DFT results

According to r²SCAN, Ti4W2C3As3 (C2/c) has a DOS at the Fermi level (SOC included) of 0.30 per eV per atom.
At the r²SCAN level, ordered Hf₀.₅Zr₀.₅GeAs (P4mm, #99) shows a DOS at the Fermi level (SOC included) of 0.31 per eV per atom.
According to r²SCAN, SnPd₅Sb (P4/mmm, #123) has a DOS at the Fermi level (SOC included) of 0.39 per eV per atom.
At the r²SCAN level, Al₈IrZr₂ (P4/mmm, #123) shows a DOS at the Fermi level (SOC included) of 0.33 per eV per atom and an atomization energy per atom with SOC of 4.83 eV per atom.
At the r²SCAN level, InIrRhTi (I-4m2, #119) shows a DOS at the Fermi level (SOC included) of 0.28 per eV per atom.
At the r²SCAN level, Sn₆Ta₆Ca (P6/mmm, #191) shows a DOS at the Fermi level (SOC included) of 0.43 per eV per atom.
According to r²SCAN, Pt₅NiV₂ (Pbam, #55) has a DOS at the Fermi level (SOC included) of 0.93 per eV per atom and an atomization energy per atom with SOC of 5.42 eV per atom.
At the r²SCAN level, Rb6Au3O (R-3) shows a DOS at the Fermi level (SOC included) of 0.38 per eV per atom.
At the r²SCAN level, InIrTiMg (P4mm, #99) shows a DOS at the Fermi level (SOC included) of 0.15 per eV per atom.
At the r²SCAN level, Os₃PaK₂O₁₂ (R-3m, #166) shows a DOS at the Fermi level (SOC included) of 0.43 per eV per atom.
According to r²SCAN, Al₈Au₄LaGe (I4/mmm, #139) has a DOS at the Fermi level (SOC included) of 0.24 per eV per atom.
According to r²SCAN, Pt₆PdCo₂ (C2/m, #12) has a DOS at the Fermi level (SOC included) of 0.92 per eV per atom.